DFT results

tetragonal Zr₂SiGeO₈ [I-4m2]
functional: r2SCAN
remark: doubtful
mean electron effective mass: 1.78 electron masses

Ga2TeS [P-3m1], sheet, 2 layers
functional: HSE06+D3
mean electron effective mass: 0.19 electron masses

monoclinic Cr₂Ag₂SbS₆ [C2/m]
functional: PBEsol
mean electron effective mass: 0.40 electron masses

monoclinic GaVO₄ [P2/c]
functional: PBEsol
mean electron effective mass: 1.51 electron masses

trigonal CsYMnBr₆ [P312]
functional: HISS
mean electron effective mass: 0.60 electron masses

orthorhombic Rb₂TiSb₂ [Ibam]
functional: r2SCAN
mean electron effective mass: 1.47 electron masses

tetragonal K₂SCl₄Br₂ [I4/m]
functional: r2SCAN
mean electron effective mass: 0.54 electron masses

In6P5As [C2]
functional: HISS
mean electron effective mass: 0.09 electron masses

monoclinic GaAlSe₃ [C2/m], two-dimensional (2D) nanosheet, layer number N = 1
functional: HSE06+D3(BJ)
mean electron effective mass: 0.69 electron masses

monoclinic Cs₃KAg₂SbAs [Pm]
functional: optB86b-vdW
remark: doubtful
mean electron effective mass: 0.46 electron masses

monoclinic Ca₂LaTaO₆ [C2/m]
functional: PBEsol
mean electron effective mass: 0.78 electron masses

monoclinic LiScI₄ [C2/m]
functional: rVV10
remark: doubtful
mean electron effective mass: 1.31 electron masses